Calculated properties

With MACE-MPA-0 (machine-learned potential), we obtain for Sc<sub>3</sub>Pt<sub>2</sub>Mg in P4/mmm, tetragonal (remark: without LO-TO splitting) a highest zone-center phonon frequency of 245 cm⁻¹.

Calculations on Ba<sub>2</sub>SnO<sub>4</sub> (dibarium stannate) in Pbam, orthorhombic with PBEsol (remark: without LO-TO splitting) yield a highest zone-center phonon frequency of 564 cm⁻¹.

With HSE06, we obtain for Cs<sub>2</sub>NaCdF<sub>6</sub> in Fm-3m, cubic (+2.4% biaxial strain in the (001) plane) (remark: without LO-TO splitting) a highest zone-center phonon frequency of 458 cm⁻¹.

With HSE06, we obtain for Gd<sub>2</sub>N in R-3m, rhombohedral (remark: without LO-TO splitting) a highest zone-center phonon frequency of 364 cm⁻¹.

With PBEsol, we obtain for HgZn<sub>2</sub>Te<sub>3</sub> in Imm2, orthorhombic (remark: without LO-TO splitting) a highest zone-center phonon frequency of 183 cm⁻¹.

With SevenNet-l3i5 (machine-learned potential), we obtain for Cr2O in P-3m1 (remark: not the ground state; without LO-TO splitting) a highest zone-center phonon frequency of 334 cm⁻¹.

With r²SCAN, we obtain for LiSbS in C2/m, monoclinic (at 3 GPa) (remark: without LO-TO splitting) a highest zone-center phonon frequency of 426 cm⁻¹.

Calculations on Pb<sub>3</sub>SnSeTe<sub>3</sub> in P4/mmm, tetragonal (+3% biaxial strain in the (001) plane) with optB88-vdW (remark: without LO-TO splitting) yield a highest zone-center phonon frequency of 115 cm⁻¹.

With Stillinger-Weber (force field), we obtain for ordered HgS<sub>0.25</sub>Se<sub>0.25</sub>Te<sub>0.5</sub> in I-42m, tetragonal (+2.4% uniaxial strain along [110]) (remark: without LO-TO splitting) a highest zone-center phonon frequency of 322 cm⁻¹.

With PBEsol, we obtain for MgHfZnGa in Pmmm (+2.25% biaxial strain in the (010) plane, other dimensions held) (remark: without LO-TO splitting) a highest zone-center phonon frequency of 277 cm⁻¹.

With r²SCAN, we obtain for ordered LiAl<sub>0.5</sub>Ga<sub>0.5</sub>I<sub>4</sub> in C2, monoclinic (+1.5% uniaxial strain along [001], other dimensions held) (remark: without LO-TO splitting) a highest zone-center phonon frequency of 339 cm⁻¹.

Calculations on Ga<sub>2</sub>SeTe<sub>2</sub> in Imm2, orthorhombic (+1% biaxial strain in the (001) plane) with PBEsol (remark: without LO-TO splitting) yield a highest zone-center phonon frequency of 258 cm⁻¹.